Calculated properties

PBEsol on HSE06 geometries predicts that Cl substituting for O neighboring Ta substituting for Zr in m-ZrO2 (charge +1, spin 1/2, on the O site with 3 Zr at a mean 2.09 Å, about C1 symmetry, nucleus: Zr with 7 O at 2.04 to 2.32 Å, 4.0 Å from the atom with the most spin) (remark: hardly checked against measurements for such a metal; the isotropic part is numerically unsure by about 3 MHz; the isotropic part lacks core polarization) has a ⁹¹Zr isotropic hyperfine coupling constant of 6.50 MHz.